Simulation summary

| compound | space group | theory | remark | result |
|---|---|---|---|---|
| SrPuBr6 | R-3 | HSE06 | - | computed minimum direct energy gap 2.10 eV |
| Sc4Te5S | C2/m | r2SCAN+rVV10 | - | real part of the dielectric function at 633 nm 8.8; imaginary part of the dielectric constant at a wavelength of 633 nm 14 |
| θ-Fe4Al13 | - | r2SCAN | - | stiffness coefficient c44 68.7 GPa; stiffness coefficient c55 86.8 GPa; stiffness coefficient c66 82.3 GPa; stiffness coefficient c15 2.4 GPa; stiffness coefficient c25 9.1 GPa; stiffness coefficient c35 -5.5 GPa |
| La3MgNi3 | Cmcm | r2SCAN | - | La 5d projected DOS at the Fermi level (states/eV per La atom) 0.99; La 4f projected DOS at the Fermi level (states/eV per La atom) 0.095; Ni 3d projected DOS at the Fermi level (states/eV per Ni atom) 0.48 |
| KVO(PO4) (potassium vanadyl phosphate) | P212121 | r2SCAN+U | - | computed band-gap energy 2.8 eV |
| Ag3I2F | Cmcm | r2SCAN+rVV10 | - | electron effective mass m* 0.33 m0 |
| K2(H3PO4)(SeO4) | Pc | r2SCAN | - | average QTAIM charge of K 0.90 e; average QTAIM charge of H 0.67 e; average QTAIM charge of P 3.87 e; average QTAIM charge of Se 2.95 e; average QTAIM charge of O -1.33 e |
| WCr | Imma | r2SCAN | - | real part of the dielectric function at 633 nm 4.8; imaginary part of the dielectric constant at a wavelength of 633 nm 32 |
| La2Cu2O5 | C2/c | r2SCAN | - | energy offset ΔE to the next same-spin valence band 0.00 eV |
| Ca2CrTaO6 | P21/m | r2SCAN+U | - | absolute value of the spin moment μ_S at the Cr site (SOC included) 2.40 μB |
| Sr2ScPd7P3 | I-4m2 | r2SCAN | - | spectral width of the hyperbolic regime 0.18 eV; absorptive part ε_2 of the interband dielectric function averaged from 800 to 2500 nm 31 |
| Fe2SnBr6Cl2 | P-3 | r2SCAN+U+rVV10 | - | volume 34 Å³ per atom |
| LaAsS | I4/mmm | r2SCAN | metallic, and in good metals electrons carry most of the heat | bulk-to-shear modulus ratio 1.62; longitudinal acoustic velocity 5.09 km/s; transverse sound velocity 2.96 km/s; mean sound speed 3.28 km/s; Debye temperature T_D 340 K; theoretical minimum κ_L 0.74 W/m-K |
| C9H12CuN4O6 | P-1 | r2SCAN+rVV10 shifted to the HSE06 gap | - | direct absorption onset at α = 1 μm⁻¹ 4.69 eV; computed absorption onset energy minus bandgap 0.67 eV; direct absorption onset at α = 10 μm⁻¹ 5.30 eV; α at 589 nm (direct transitions only) 0.00 per μm; ideal solar cell efficiency for a 0.5 μm thick absorber with direct absorption only 0.0 % |
| Ti4NiN2 | Cmcm | r2SCAN | - | absorptive part ε_2 of the interband dielectric function averaged from 800 to 2500 nm 35 |
| Ba4Au3 | R-3m | r2SCAN | - | density of states at the Fermi energy 0.74 per eV per atom |
| Li3PmBi2S6 | C2/m | r2SCAN | - | electron density-of-states effective mass 1.2 m0; effective conduction band density of states (300 K) 3.1e+19 cm^-3; energy separation to the next conduction band 0.53 eV; valence-band hole effective mass 0.52 m0; DOS effective mass m*_DOS (holes) 0.71 m0; effective density of states for holes at T = 300 K 1.5e+19 cm^-3 |
| CoNi2InB | P4/mmm | r2SCAN | - | R(450 nm) 44 %; R(550 nm) 45 %; R(633 nm) 51 %; R(650 nm) 52 % |
| La2Rh6As3 | P-62m | r2SCAN | - | first-neighbor distance r(Rh–As) 2.44 angstrom; first-neighbor distance r(La–Rh) 2.91 angstrom |
| AgGa2Al6 | C2/c | r2SCAN | - | Ag 4d orbital occupancy per atom 9.7; centre of gravity of the occupied Ag 4d states with respect to the Fermi energy -5.97 eV; Ga 4s orbital occupancy per atom 1.1; centre of gravity of the occupied Ga 4s states with respect to the Fermi energy -6.07 eV; Ga 4p orbital occupancy per atom 2.1; centre of gravity of the occupied Ga 4p states with respect to the Fermi energy -4.24 eV |
| YMg2Ge | P4/mmm | r2SCAN | - | L* 80; CIELAB red-green coordinate a* -3; CIELAB b* (+ yellow, − blue) -2; CIE 1976 a,b chroma 4 |
| ScZr2Pd2 | P4/mbm | r2SCAN | - | incompressibility 126 GPa |
| LaY6Sc2 | P-62m | r2SCAN | - | intraband plasma frequency 2.00 eV; root-mean-square Fermi velocity 1.96 ×10⁵ m/s; ρλ 26.8 ×10⁻¹⁶ Ω m²; lowest free-carrier plasma energy 1.31 eV; ħω_p (max) 2.93 eV; product of resistivity and electron mean free path along the most favourable axis 13.8 ×10⁻¹⁶ Ω m² |
| CuSb2Xe2F16 | P21/c | r2SCAN+rVV10 shifted to the HSE06 gap | - | refractive index in the long-wavelength limit 1.50; optical permittivity ε_opt 2.24; index of refraction at 589 nm 1.51; optical birefringence (λ → ∞) 0.158; Δn at 589 nm 0.169; constringence 56 |